Simulation summary

Within r2SCAN+rVV10, a gain peak (mostly the symmetric Ge-H stretch of GeH2 bonded to two Ge) in the infrared difference spectrum (after less before, reacting groups only, field normal to the surface, 20 cm-1 line width) of the step Ge2H6(g) → Ge2H5* + H* (at the two atoms of one dimer (bare Ge and bare Ge)) on clean, 2×1-reconstructed (001) face of silicon (A_cell = 2.4 nm²) (remark: not checked against measurements; the product may have lower forms) is found to have a gain in integrated IR intensity per cell, taken as that of one line of matching height of 18 km/mol.
Within HSE06 hybrid DFT, Pd on Ga's site in β-Ga2O3 (space group C2/m) (charge 0, spin 1/2, on the Ga site with 6 O at a mean 2.00 Å, about C1 symmetry, nucleus: Pd with 6 O at 2.00 to 2.23 Å, part of the defect and with the most spin) (remark: transition-metal guests' couplings missed their lab check; the orbital term is left out, and may be large) is found to have an anisotropic hyperfine parameter b for ¹⁰⁵Pd (A∥ = a + 2b) of -38.2 MHz.
Within r2SCAN+rVV10, wurtzite Al0.75Sc0.25N with O on 6.25% of the anion sites and compensating vacancies on 2.08% of the cation sites ((0001) film at +2% biaxial strain, one quasi-random Al35Sc12N45O3 cell, uniform polarization reversal through the layered hexagonal structure) is found to have a P_sp (half the switching charge along c) of 101.0 μC cm⁻², a mean distance moved by the anions relative to the cations of 0.963 Å and an effective charge of an anion over its travel of -3.00 e.
Within r2SCAN meta-GGA, a Ga atom (bonded to 4 O; 3.07 Å from the defect) at an O vacancy (charge +2; the missing O was bonded to 1 In and 2 Zn; nearest metals Zn at 2.0 Å, Zn at 2.4 Å, In at 2.7 Å, Ga at 3.1 Å and Ga at 3.5 Å) in In-Ga-Zn oxide (amorphous, 1:1:2 metal atomic ratio) (remark: not checked against measurements; a learned potential made the glass; without the cell's charged background, about 0.2 eV higher per unit of positive charge; with the core hole its sign may differ) is found to have a Ga 1s XPS binding energy shift (initial-state approximation) referenced to the mean of all Ga sites in the defect-free film of 0.27 eV and an initial-state Ga 1s core-level binding energy shift relative to the same atom in the defect-free structure of 0.27 eV.
Within r2SCAN meta-GGA, an O atom (bonded to 2 Ga and 1 Zn; to 3 Ga and 1 Zn without the defect; 3.19 Å from the defect) at interstitial H (charge +1; as a hydroxyl; nearest metals Ga at 2.4 Å, Ga at 2.4 Å, Ga at 2.6 Å, Zn at 2.7 Å and Zn at 3.1 Å) in non-crystalline Ga-Zn oxide of metal composition Ga:Zn = 5:1 (remark: not checked against measurements; a learned potential made the glass; without the cell's charged background, about 0.2 eV higher per unit of positive charge; with the core hole its sign may differ) is found to have an O 1s XPS binding energy shift (initial-state approximation) referenced to the mean of all O sites in the defect-free film of 0.15 eV and an initial-state O 1s core-level binding energy shift relative to the same atom in the defect-free structure of 0.31 eV.
A surface Au atom (bonded to 9 Au, and to Cl of the adsorbate; level with the adsorbate-free surface's top heavy atom; one of 3 alike) beside the adsorbed product of the step SiH2Cl2 → SiH2Cl* + Cl* on adsorbate-free Au(111) (0.86 nm⁻² coverage) was studied in r2SCAN ΔSCF on r2SCAN+rVV10 geometries (remark: its lab check passed, but had no case like this; the real surface's full reconstruction is left out; the product may have lower forms), where its binding energy of the Au 4f7/2 photoemission line (zero at the Fermi level, calibrated using one measured line) equals 83.53 eV, its gold 4f7/2 core-electron binding energy shift (ΔCEBE) from the same level in the substrate equals -0.41 eV, its ΔBE_initial(Au 4f7/2) vs. substrate peak equals -0.40 eV and its final-state (screening) contribution to the Au 4f7/2 binding energy shift from the substrate line equals -0.01 eV.
Within r2SCAN with a full core hole, an O atom (neighbours Ga at 1.84 Å (which has 4 O), Zn at 1.85 Å (3 O), Zn at 1.90 Å (3 O); 2.82 Å from the defect) at an O vacancy (charge 0; the missing O was bonded to 1 In and 3 Zn; nearest metals Zn at 1.8 Å, In at 1.9 Å, Zn at 2.3 Å and Zn at 2.7 Å) in amorphous InGaZnO4 of low density (5.24 g/cm³) (remark: such values missed their lab check; a learned potential made the glass) is found to have a chemical shift of the O K absorption edge onset vs. the same atom with the defect absent of 0.19 eV and an O K-edge absorption centroid shift relative to the same atom without the defect of 0.05 eV.
Within PBEsol on HSE06 geometries, C on O's site next to interstitial H in bixbyite In2O3 (space group Ia-3) (charge 0, spin 1/2, about C1 symmetry, nucleus: In with 5 O at 2.12 to 2.22 Å, 1 H at 2.21 Å and 1 C at 2.48 Å, 2.48 Å from the atom with the most spin) (remark: this charge is never the stable one) is found to have a quadrupolar coupling constant C_Q of ¹¹⁵In of 185 MHz and a Voronoi atomic spin population ρ of 0.028 electrons.
A gain peak (mostly the O-H stretch of hydrogen-bonded OH bonded to Si) in the infrared difference spectrum (after less before, reacting groups only, field normal to the surface, 20 cm-1 line width) of the step O-H* + MoCl5 → O-MoCl4* + HCl on α-cristobalite SiO₂(101) with a single-silanol density of 4.9 nm⁻² (A_cell = 1.6 nm²) was studied in r2SCAN+rVV10 (remark: not checked against measurements; the product may have lower forms), where its gain in integrated IR intensity per cell, taken as that of one line of matching height equals 72 km/mol.
Within BEEF-vdW on rev-vdW-DF2 geometries, an ordered monolayer of the carboxylic acid C13H26O2 (R-COOH → RCOO* + H*, R = dodecyl, H* on a surface anion) on clean rutile TiO₂(110) (surface density 5.23 molecules per nm², 2 in each cell) (remark: not checked against measurements; sensitive to the slab's thickness; not every molecule is bonded to the surface; protons moved, so the layer isn't quite the equation's product) is found to have an average reaction energy per adsorbate (uncoated surface and gas as reference, negative = favourable) of -1.70 eV.
Within optB86b-vdW on r2SCAN geometries, Cd solute in zirconium silicide (ZrSi₂) (space group Cmcm) (chemical potentials bounded by the elemental phases or spontaneous vacancy formation, competing compounds not considered) (remark: not checked against measurements) is found to have an equilibrium activation energy for diffusion by the interstitial mechanism, relative to its most stable site (Zr-rich limit) of 5.11 eV and an equilibrium activation energy for diffusion by the interstitial mechanism, relative to its most stable site (Si-rich limit) of 4.10 eV.
Ga solute in niobium nitride (NbN) (space group P-6m2) (chemical potentials bounded by the elemental phases or spontaneous vacancy formation, competing compounds not considered) was studied in r2SCAN meta-GGA (remark: this method missed its lab check), where its equilibrium activation energy Q for diffusion via Nb vacancies in the Nb-rich limit, measured from its lowest-energy site equals 5.78 eV, its activation energy for N-vacancy-mediated diffusion at equilibrium under Nb-rich conditions, referenced to the most stable site equals 5.84 eV, its activation energy for Nb-vacancy-mediated diffusion at equilibrium under N-rich conditions, referenced to the most stable site equals 3.12 eV and its equilibrium activation energy Q for diffusion via N vacancies in the N-rich limit, measured from its lowest-energy site equals 13.82 eV.
Within DD-PBE0 on HSE06 geometries, Hf substituting for Si paired with B substituting for Si (Hf_{Si}–B_{Si}) in beta-N₄Si₃ (Q = 0, S = 1/2, point group ~Cs) is found to have a spin population summed over all B atoms of -0.01 electrons, a spin population summed over all Hf atoms of -0.01 electrons, a spin population summed over all N atoms of 1.01 electrons and a spin population summed over all Si atoms of 0.01 electrons.
An O atom (bonded to 1 In and 3 Zn; 3.52 Å from the defect) at interstitial H (charge +1; as a hydroxyl; nearest metals Zn at 2.4 Å, Zn at 2.4 Å, Zn at 2.5 Å, Zn at 2.6 Å and In at 2.6 Å) in non-crystalline In-Zn oxide of metal composition In:Zn = 1:2 was studied in r2SCAN meta-GGA (remark: such values missed their lab check; a learned potential made the glass; the sign means little, as η is near 1), where its C_Q(¹⁷O) equals -1.80 MHz and its quadrupole asymmetry parameter η equals 0.94.
Within RPBE on rescaled rev-vdW-DF2 geometries, outward diffusion of N at the Si-terminated PtSi(011) surface (axes b < a < c, 1.3 N atoms/nm², from its most stable site up to 2.37 Å deep to that on the surface) (remark: not checked against measurements; a whole plane shifted sideways, so it may depend on the slab's size; the saddle leads to a state with a displaced host atom; not the effective barrier, as the route passes a lower minimum that would trap the atom) is found to have an E_TS − E_IS without zero-point energy of 1.35 eV.
The reaction SH* → S* + H* (decomposition of an adsorbed fragment; the group's H moves to a surface As atom that is three or more bonds from its site, and its S atom bonds to a surface In atom that is two bonds from its site) at two bonded surface atoms (In-SH and As-H) on otherwise clean InAs(110) surface (lateral cell area of 1.57 nm²) was studied in HSE06-D3(BJ)//r2SCAN+rVV10 (remark: r2SCAN+rVV10 missed its lab check on barriers), where its activation energy equals 0.99 eV and its E_b,rev from an intermediate state equals 0.03 eV.
Within r2SCAN on HSE06 geometries, S on N's site next to a vacancy of N in wurtzite GaN (space group P63mc) (charge +1, spin 1/2, about C1 symmetry, nucleus: Ga with 2 N at 1.95 Å, 1 S at 2.34 Å and 1 Ga at 2.62 Å, 3.16 Å from the atom with the most spin) (remark: the isotropic part lacks core polarization; in a test radical the isotropic part was over 25% off the all-electron value) is found to have a gallium-69 contact hyperfine constant of 941 MHz and a dipolar hyperfine coupling T(⁶⁹Ga) (A∥ = A_iso + 2T) of 40.5 MHz.
Zr segregant at the O-terminated Ir(111)/SiO₂(0001) coincidence interface (SiO₂ as α-quartz) (energetically preferred site, 0.83 nm² of interface per solute atom, 13:4 surface cells matched at 13.9°, mismatch strain of -0.4% and -0.4% taken up by SiO₂) was studied in r2SCAN meta-GGA (remark: an idealized interface, with no sites tried inside the SiO2; the partner has distorted), where its distance from the Zr solute to the nearest O atom equals 2.04 Å, its distance from the Zr solute to the nearest Ir atom equals 2.57 Å, its net atomic charge of the Zr solute (Bader) equals 2.38 e and its Voronoi atomic volume of segregated Zr equals 12.6 Å^3.
a single zinc adatom at an A-type step, with its square microfacet, on Ru(0001) was studied in transition-state theory on r2SCAN+rVV10 with PBEsol's prefactor (remark: this method missed its lab check on barriers; the program warned about an electronic state; the slab's magnetism may be an artefact), where its interlayer mass-transport rate per path, hopping mechanism, downward, at 25 °C equals 2.4e+08 s⁻¹, its interlayer mass-transport rate per path, hopping mechanism, downward, at 100 °C equals 1.4e+09 s⁻¹, its interlayer mass-transport rate per path, hopping mechanism, downward, at 250 °C equals 1.1e+10 s⁻¹ and its interlayer mass-transport rate per path, hopping mechanism, downward, at 400 °C equals 3.5e+10 s⁻¹.
Within HSE06 hybrid DFT, Sb on Al's site in Ga7AlAs8 (space group F-43m) (an ordered alloy) is found to have a zero-phonon line (ZPL) for hole capture at q = +1 of 0.86 eV, a reorganization energy for hole capture by the q = +1 defect of 0.22 eV, a ⟨ħω⟩ (h⁺ capture, initial q = +1) of 23 meV, a lower bound on the Huang–Rhys factor S for hole capture in charge state +1 of 9.5, a ΔE_b (classical, nonradiative hole capture, q = +1) of 0.46 eV and a PL band maximum ħω_max for radiative capture of a VBM hole in charge state +1 of 0.64 eV.
Hf₀.₅Zr₀.₅O₂ in the tetragonal P42/nmc phase with 6.25% magnesium and 12.5% niobium substitution on the cation sublattice (fully relaxed, single Hf₁₃Zr₁₃Nb₄Mg₂O₆₄ SQS) was studied in r2SCAN meta-GGA (remark: not checked against measurements; the tetragonal cell is distorted, and is tetragonal only on average), where its smallest pseudocubic lattice constant equals 5.057 Å, its b_pc (a_pc ≤ b_pc ≤ c_pc) equals 5.065 Å and its longest pseudocubic lattice parameter equals 5.231 Å.
An O atom (in HO2; bonded to O, and to 2 Zn of the surface) of the adsorbed product of the step OH* + H2O2 → OOH* + H2O on hydroxylated wurtzite ZnO(0001), with 5.6 bridging OH per nm² (coverage 0.92 per nm²) was studied in r2SCAN ΔSCF on r2SCAN+rVV10 geometries (remark: the slab has an unscreened polarization field; the slab's own field lowers the top's lines by roughly 0.2 eV against the substrate's; the product may have lower forms), where its ΔBE_initial(O 1s) vs. substrate peak equals 0.81 eV.
Ir substituting for Zr (Ir_{Zr}) in m-O₂Zr (μ_tot(q = -4) = 1 μB, μ_tot(q = -5) = 0 μB) was studied in DD-r2SCAN (remark: it has rearranged away from the named sites; one charge is never the lowest (negative U); such values missed their lab check), where its vertical luminescence energy for conduction-band electron capture, initial defect charge -4 equals 0.15 eV and its vertical photoionization energy for electron emission from charge state -5 equals 2.25 eV.
La substituting for Hf paired with Al substituting for Zr (La_{Hf}–Al_{Zr}) in ordered Hf₀.₅Zr₀.₅O₂ (space group Pc) (polar orthorhombic phase, Hf and Zr in alternate (001) planes, charge -1, spin 1/2, about C1 symmetry, nucleus: La with 8 O at 2.32 to 2.77 Å, part of the defect, 2.49 Å from the atom with the most spin) was studied in HSE06 hybrid DFT (remark: this charge is never the stable one), where its Voronoi atomic spin population ρ equals 0.012 electrons, its l = 0 projected spin population in the atom's PAW sphere equals 0.001 electrons, its local p-channel spin population (PAW-sphere projection) equals 0.007 electrons, its integrated d spin density inside the atomic PAW sphere equals 0.002 electrons and its f-electron spin density integrated over the atomic PAW sphere equals 0.002 electrons.